Simulation summary

According to PBE0, a neutral selenium monovacancy (V_Se) (site 1 of 3) in Ga3InSSe3 (P3m1, No. 156) (32-site supercell) has a calculated width of the largest electronic gap close to EF of 1.726 eV and a calculated energy gap between occupied and unoccupied states of 1.726 eV. According to LDA, MgO6Sn5 (Cm, No. 8) has an electron band mass of 0.32 mₑ. At the GGA-PBE level, a carbon substitutional on arsenic (C_As) (site 3 of 5) in Al8As5P3 (Cm, No. 8) (1 in every 10 substituted) shows a lattice parameter a of 25.91 angstrom, a lattice parameter b of 3.922 angstrom, a unit-cell parameter c of 6.835 angstrom, a mean dopant–neighbour distance over the 4 closest atoms of 2.027 angstrom and a relative change in volume per atom of -4.114 %. According to r²SCAN, SiSn (Imm2, No. 44) has a lattice parameter a of 4.210 angstrom, a lattice parameter b of 4.256 angstrom, a unit-cell parameter c of 18.10 angstrom, a mass per unit volume of 4.508 g/cm³, an average nearest-neighbor distance ⟨dNN⟩ of 2.547 angstrom and a d_min (non-H atoms only) of 2.448 angstrom.